DFT results

rev-vdW-DF2 gives a 0°-aligned (parallel) bilayer of PtS2 on its sliding path from AbC–AbC to AbC–BcA stacking (stacking written from the bottom layer up, anion sites capitalized) (remark: not checked against measurements; this method probably binds layers somewhat too strongly) an interlayer binding energy per unit area in AbC AbC stacking of 22.72 meV/Å^2, an energy barrier for sliding out of AbC AbC stacking of 55.42 meV per unit cell, an energy barrier per unit area for interlayer sliding away from AbC AbC stacking of 5.088 meV/Å^2 and a sliding barrier starting from the AbC BcA stacking configuration of 7.81 meV per unit cell.
LDA gives 4-layer GaS with AbbA CaaC AccA CbbC stacking (stacking written from the bottom layer up, anion sites capitalized) (remark: not checked against measurements; the LDA lacks long-range dispersion) an interlayer binding energy per interface of 8.46 meV/Å^2.
rev-vdW-DF2 predicts that an untwisted (0°) bilayer of CdCl2 atop SnSe2 under in-plane interlayer translation from AbC AbC to AbC BcA (bottom-up stacking notation, uppercase anions, strained into a commensurate 1×1 cell) (remark: not checked against measurements; sensitive to the choice of valence shells) has an interlayer binding energy per unit area in AbC AbC stacking of 13.47 meV/Å^2, an energy barrier for sliding out of AbC AbC stacking of 15.14 meV per unit cell, an energy barrier per unit area for interlayer sliding away from AbC AbC stacking of 1.188 meV/Å^2, a sliding barrier starting from the AbC BcA stacking configuration of 10.92 meV per unit cell and a maximum restoring shear stress for interlayer sliding away from AbC AbC stacking of 256 MPa.
rev-vdW-DF2 predicts that a vertical heterostructure of one SnSe2 monolayer on one polar α-In2Se3-type In2S3 monolayer (cells: 1×1 on 1×1, strained to fit: polar layer, polar-layer dipole: away from SnSe2, contact side: sixfold (CN = 6)) (remark: not checked against measurements; sensitive to the choice of valence shells) has an interlayer binding energy per unit area of 17.69 meV/Å^2 and a vertical distance between the nearest atomic planes of adjacent layers of 2.900 angstrom.
optB86b-vdW gives SnSSe(Se-Sn-S)/ZrS2 on sliding AbC AbC → AbC BcA, SnSSe on top and its atoms listed from the bottom (bottom-up stacking notation, uppercase anions, strained into a commensurate 1×1 cell) (remark: not checked against measurements; sensitive to the choice of valence shells) an interlayer binding energy per unit area in AbC AbC stacking of 21.20 meV/Å^2, an energy barrier for sliding out of AbC AbC stacking of 21.74 meV per unit cell, an energy barrier per unit area for interlayer sliding away from AbC AbC stacking of 1.834 meV/Å^2, a sliding barrier starting from the AbC BcA stacking configuration of 5.05 meV per unit cell and a maximum restoring shear stress for interlayer sliding away from AbC AbC stacking of 354 MPa.
rev-vdW-DF2 predicts that 4L MoS2 (AbA/BcB/CbC/BaB) (stacking written from the bottom layer up, anion sites capitalized) (remark: not checked against measurements; this method probably binds layers somewhat too strongly) has an interlayer binding energy per interface of 22.69 meV/Å^2.
optB86b-vdW gives a 4-layer stack of MoSe2 in AbA BcB CaC AbA stacking (sites lettered from the bottom, anions in capitals) (remark: not checked against measurements; sensitive to the choice of valence shells) an interlayer binding energy per interface of 24.98 meV/Å^2.
optB86b-vdW predicts that 6-layer WSe2 in AbA BcB AbA CaC BcB CaC stacking (stacking written from the bottom layer up, anion sites capitalized) (remark: not checked against measurements; sensitive to the choice of valence shells) has an interlayer binding energy per interface of 24.85 meV/Å^2.
LDA predicts that a bilayer of GaSe-type GaInSe2 (Se-In-Ga-Se from the bottom) on SnSe2 sliding from AbC AccA to AbC BaaB stacking (bottom-up stacking notation, uppercase anions, strained into a commensurate 1×1 cell) (remark: not checked against measurements; the LDA lacks long-range dispersion) has an interlayer binding energy (in AbC AccA stacking) of 11.26 meV/Å².
r²SCAN+rVV10 predicts that a HfSSe (S-Hf-Se from the bottom) on ZrS2 bilayer sliding from AbC AcB to AbC BaC stacking (bottom-up stacking notation, uppercase anions, strained into a commensurate 1×1 cell) (remark: not checked against measurements) has an interlayer adhesion energy in AbC AcB stacking of 16.09 meV/Å^2, a sliding energy barrier from AbC AcB stacking of 12.67 meV per unit cell, an energy barrier per unit area for interlayer sliding away from AbC AcB stacking of 1.079 meV/Å^2, a sliding energy barrier from AbC BaC stacking of 11.58 meV per unit cell and an ideal interlayer shear strength for sliding from AbC AcB stacking of 252 MPa.
rev-vdW-DF2 gives a 5-layer stack of BN in Ab Ca Bc Cb Bc stacking (sites lettered from the bottom, anions in capitals) (remark: not checked against measurements; this method probably binds layers somewhat too strongly) an interlayer binding energy per interface of 21.25 meV/Å^2.
r²SCAN+rVV10 predicts that a 4-layer stack of WSi2N4 in AbBcBbA CaAbAaC AbBcBbA BcCaCcB stacking (stacking written from the bottom layer up, anion sites capitalized) (remark: not checked against measurements) has an interlayer binding energy per interface of 27.65 meV/Å^2, an electrostatic potential offset between vacuum plateaus (top minus bottom) of 134.1 mV and a perpendicular 2D polarization P_⊥ (positive from bottom to top) of 1.187 pC/m.
rev-vdW-DF2 gives a parallel bilayer of GaSe-type AlS on GaS sliding from AbbA BccB to AbbA CaaC stacking (bottom-up stacking notation, uppercase anions, strained into a commensurate 1×1 cell) (remark: not checked against measurements; this method probably binds layers somewhat too strongly) an interlayer binding energy (in AbbA CaaC stacking) of 16.24 meV/Å², a sliding barrier (out of AbbA CaaC stacking) of 13.17 meV per unit cell, a sliding barrier per area (out of AbbA CaaC stacking) of 1.184 meV/Å² and a sliding barrier (out of AbbA BccB stacking) of 12.66 meV per unit cell.
rev-vdW-DF2 gives a HfS2 bilayer with antiparallel layers shifting laterally from AbC AcB to AbC BaC stacking order (strain: +4% biaxial, stacking order: bottom → top, anions: uppercase) (remark: not checked against measurements; this method probably binds layers somewhat too strongly) an interlayer binding energy per unit area of 16.37 meV/Å^2, a sliding activation barrier E_a of 12.93 meV per unit cell and an area-normalised energy barrier to interlayer sliding of 1.055 meV/Å^2.
LDA gives an antiparallel bilayer of CdI2-type ZnBr2 on HfSe2 sliding from AbC AcB to AbC BaC stacking (sites lettered from the bottom, anions in capitals, strained to a common lattice) (remark: not checked against measurements; the LDA lacks long-range dispersion) an interlayer adhesion energy in AbC AcB stacking of 9.77 meV/Å^2.
rev-vdW-DF2 predicts that a bilayer of WSSe (S-W-Se from the bottom) on WSSe (Se-W-S from the bottom) sliding from AbA BcB to AbA CaC stacking (at -2% biaxial strain, sites lettered from the bottom, anions in capitals) (remark: not checked against measurements; sensitive to the choice of valence shells) has an interlayer binding energy per unit area of 22.73 meV/Å^2, a sliding activation barrier E_a of 15.60 meV per unit cell, an area-normalised energy barrier to interlayer sliding of 1.794 meV/Å^2 and a maximum lateral force per unit area during interlayer sliding of 497 MPa.